compound	symmetry	system	experiment	functional	result
Ga₇P₂As₃Sb₂	Cm	0.5 GPa	-	HSE06	theoretical electronic band gap 0.97 eV
TiO₂	P6₂22	P3221 starting geometry	TiO2 (tetragonal 4/mmm): density 4250 kg/m³ (single crystal)	r²SCAN	calculated density 2.233 g/cm^3; average distance from each atom to its closest neighbor 1.812 angstrom; a 5.720 angstrom; cell length c 6.286 angstrom; d_min(Ti–any atom) 1.812 angstrom
CaLaY₂Te₄	P2/m	-	-	PBEsol	Debye temperature ΘD from the average sound velocity 229.4 K
wurtzite LiBr	-	-	-	WC	me* 0.39 m_0